First-principles data

- K2ReN3 (Cmc21): GGA-PBE atomic volume 21.1 Å3/atom
- NaFe$_{2}$O$_{4}$ (P$\bar{1}$, No. 2): r2SCAN+U formation energy from the elements -1.58 eV/atom
- SrHf(BO$_{3}$)$_{2}$ (R$\bar{3}$, No. 148): GGA-PBE atomic volume 12.5 Å3/atom
- HfFeP (Pnma): r²SCAN atomic volume 14.1 Å3/atom
- LuRu3Si2 (P6/mmm): r²SCAN net magnetization 0.16 μB/atom
- Li2BaSi (Pmmn): GGA-PBE formation energy from the elements -0.29 eV/atom
- HgCo$_{2}$O$_{4}$ (Fd$\bar{3}$m, No. 227): r²SCAN modulus of rigidity 51 GPa, tensile modulus 141 GPa
- CoBrCl (Cc, No. 9): r²SCAN mass density 3.45 g/cm³, decomposition energy ΔE$_{d}$ (compound minus competing phases) 19 meV/atom, cohesive energy per atom 3.27 eV/atom
- TaNb2Os4Ir (P2/m): r²SCAN atomic volume 15.6 Å3/atom
- Hg$_{3}$AsTe$_{4}$I (P6$_{3}$mc, No. 186): HSE06+D3 formation energy from the elements -0.18 eV/atom
- vacancy-ordered double perovskite Cs$_{2}$SnBr$_{6}$: DD-r2SCANH with spin-orbit coupling calculated band gap E$_{g}$ 3.48 eV
- VReF$_{6}$ (P4/mmm, No. 123): r2SCAN+U largest atomic magnetic moment 2.06 Bohr magnetons, saturation magnetic polarisation J$_{s}$ 0.00 T, E(lowest non-FM order) − E(FM) -173 meV per magnetic atom
- CoZr4N4 (P3m1): r²SCAN (remark: the magnetic order is undecided) net magnetization 0.22 μB/atom
- Ca$_{3}$AsCl$_{3}$ (Pm$\bar{3}$m, No. 221): r²SCAN modulus of rigidity 28 GPa, tensile modulus 69 GPa
- U2SiB (Pmn21): r²SCAN atomic volume 16.6 Å3/atom
- Ac2MnPdO6 (P21/c): r2SCAN+U largest atomic magnetic moment 3.73 Bohr magnetons, saturation magnetic polarisation J$_{s}$ 0.00 T
- Rb$_{2}$As$_{3}$ (Fmmm, No. 69): GW (G0W0 from r2SCAN) calculated band gap E$_{g}$ 1.54 eV
- Na$_{2}$LiSb (P4/nmm, No. 129): r2SCAN+rVV10 modulus of rigidity 19 GPa, tensile modulus 46 GPa
- NaVN2 (C2/c): r2SCAN+rVV10 net magnetization 0.00 μB/atom
- Cs$_{2}$PtF$_{6}$ (P$\bar{3}$m1, No. 164): HSE calculated smallest direct band-gap energy E$_{g}$,dir 5.08 eV, mass density 5.38 g/cm³, decomposition energy ΔE$_{d}$ (compound minus competing phases) 9 meV/atom
- TlNb$_{6}$Te$_{3}$S$_{5}$ (P$\bar{6}$, No. 174): r²SCAN atomic volume 20.4 Å3/atom
- La$_{2}$NiZn$_{3}$ (Cm, No. 8): GGA-PBE modulus of rigidity 15.6 GPa, tensile modulus 43 GPa
- Li4CrMn2P3 (C2/m): r²SCAN net magnetization 0.00 μB/atom
- hexagonal Gd$_{2}$O$_{3}$: r2SCAN+rVV10 net magnetization 0.00 μB/atom